Computed values

SF6 adsorption on clean P6_3mc ZnO(10-10), coverage 0.75 × 10¹⁴ cm⁻², molecular state by ωB97M-V//r²SCAN+rVV10 (remark: not checked against measurements) -> Ead (negative values indicate attraction to the surface) -0.34 eV
the aqueous cleavage of the Si-O bond of Si(OH)2F-OSi(OH)3 (a cluster model of SiO2) by acid hydrolysis with H3O⁺, 2 further explicit waters, etchant at 1 mol/L, associative path by ωB97M-V/SMD//B3LYP-D4 (remark: this method missed its lab check; probably too high, as the hydronium must stay beside the bond) -> ΔGRC relative to isolated reactants (T = 25 °C) 23.5 kJ/mol, Gibbs free energy of the first transition state (Si-O bond formation) relative to the separated reactants at 25 °C 57.3 kJ/mol, relative free energy ΔG of the adduct IM1 at 25 °C (separated reactants taken as zero) 52.1 kJ/mol, TS2 free energy referenced to the free reactants (H-transfer step, T = 25 °C) 83.0 kJ/mol, second-intermediate free energy referenced to the free reactants (adduct, 25 °C) 79.3 kJ/mol, relative free energy of the product complex (PC) at 25 °C, with the sum of the isolated reactants set to zero 47.3 kJ/mol
a-InGaZnO (In:Ga:Zn = 1:4:1), O atom (bonded to 3 Ga at 1.82 to 1.97 Å), quenched structure 5, no defects by LAK on r²SCAN geometries (remark: such values missed their lab check; a learned potential made the glass) -> ¹⁷O quadrupole coupling C_Q (eQV_zz/h) 5.26 MHz
AlH(CH3)I* → AlH(CH3)* + I*, Al/Cu-terminated θ-CuAl2(101) by RPBE//rev-vdW-DF2 (remark: this method puts whole depositions too far uphill) -> ΔE_rxn (species adsorbed separately) -0.14 eV
α-cristobalite SiO2(101) surface with 4.9 single silanol groups per nm², band of the N-H stretch of NH bonded to Mo and N (mixed with the symmetric N-H stretch of weakly hydrogen-bonded NH2 bonded to N; one mode per cell) at the reacting site after the step O-MoCl4* + N2H4 → O-MoCl3(NHNH2)* + HCl (earlier: MoCl5 binds at O-H and loses Cl as HCl), A_cell = 1.6 nm² by rev-vdW-DF2 (remark: the product may have lower forms) -> average bond length for the stretching mode 1.031 Å
single Zn adatom at a close-packed step on the W(110) surface by RPBE (remark: the same calculation in r2SCAN+rVV10 missed its lab check on metal adatoms) -> ΔE_ads at the bottom of the step, from the free atom (negative for exothermic adsorption) -1.567 eV
boron monoarsenide (#216), under [221] uniaxial tensile stress by HSE06 on r²SCAN geometries (remark: the same calculation in r2SCAN missed its lab check) -> ideal tensile strength (ITS) estimate at the critical strain from r2SCAN 31.4 GPa
reaction CoCp(CO)2* → Co(cyclo[CCHCHCHCH])(CO)2* + H* on Co/Si-terminated CoSi(100) precovered with 5.1 I per nm², lateral cell area: 1.56 nm² by harmonic transition-state theory on RPBE//rev-vdW-DF2 (remark: the barrier may be too high, as the path starts above the reactants' lowest state; may be too fast, as any rise to the separated fragments isn't counted; the reactant is unbound in this method, so this means little) -> log10(kf/s⁻¹) at 200 °C 5.0, log10(kf/s⁻¹) at 300 °C 6.4, log10(kf/s⁻¹) at 400 °C 7.4